Computed values

MgTiI4 (P2/m) was studied in r2SCAN+U+rVV10, where its monolayer EA equals 3.23 eV, its single-layer thickness (outermost atoms, center to center) equals 3.32 Å, its layer strain upon isolation from the bulk equals 0.0 %, its layer-to-layer distance in the crystal equals 6.85 Å and its shortest interlayer contact equals 4.26 Å.
Within r2SCAN+rVV10, Mg(NO3)2·2H2O (P21/c) is found to have a monolayer EA of 3.23 eV, a single-layer thickness (outermost atoms, center to center) of 4.35 Å, a layer-to-layer distance in the crystal of 5.68 Å and a shortest interlayer contact of 1.94 Å.
RbTlHfSe3 (P21/m, monoclinic) was studied in r2SCAN+rVV10, where its monolayer EA equals 3.19 eV, its single-layer thickness (outermost atoms, center to center) equals 10.29 Å, its layer-to-layer distance in the crystal equals 10.43 Å and its shortest interlayer contact equals 3.60 Å.
Within r2SCAN+U+rVV10, FeWCl5 (C2/c, monoclinic) is found to have a monolayer EA of 3.93 eV, a single-layer thickness (outermost atoms, center to center) of 2.90 Å, a layer strain upon isolation from the bulk of 0.0 %, a layer-to-layer distance in the crystal of 5.82 Å and a shortest interlayer contact of 3.62 Å.
Within r2SCAN+rVV10, aluminum monotelluride (C2/m, monoclinic) is found to have a monolayer EA of 3.08 eV, a single-layer thickness (outermost atoms, center to center) of 5.67 Å, a layer-to-layer distance in the crystal of 7.78 Å and a shortest interlayer contact of 4.07 Å.
Within r2SCAN+rVV10, ZnSbO2Cl (P21/m, monoclinic) is found to have a monolayer EA of 3.68 eV, a single-layer thickness (outermost atoms, center to center) of 5.65 Å, a layer-to-layer distance in the crystal of 5.69 Å and a shortest interlayer contact of 3.14 Å.
Within r2SCAN+rVV10, HgB2C8N8 (P-3m1, trigonal) is found to have a monolayer EA of 4.66 eV, a single-layer thickness (outermost atoms, center to center) of 10.01 Å, a layer strain upon isolation from the bulk of 0.8 %, a layer-to-layer distance in the crystal of 5.87 Å and a shortest interlayer contact of 3.01 Å.
C14H14Cl2N4Pb (P2/c) was studied in r2SCAN+rVV10, where its monolayer EA equals 3.99 eV, its single-layer thickness (outermost atoms, center to center) equals 5.90 Å, its layer-to-layer distance in the crystal equals 6.37 Å and its shortest interlayer contact equals 2.56 Å.